{"formula": "amorphous Si0.56Ca0.44OxNy (N/(N+O) = 0.31)", "xc": "r²SCAN", "remark": "a learned potential made the glass", "static relative permittivity εr": 10.078}
{"formula": "amorphous As14Ge50Se10Te26", "xc": "r²SCAN", "remark": "a learned potential made the glass", "static relative permittivity εr": 25.076}
{"formula": "amorphous Sn39Zn31In30 oxide", "xc": "r²SCAN", "remark": "a learned potential made the glass", "static relative permittivity εr": 15.596}
{"formula": "amorphous Ge19Se34Te47", "xc": "r2SCAN+rVV10", "remark": "a learned potential made the glass", "total static dielectric constant": 26.7}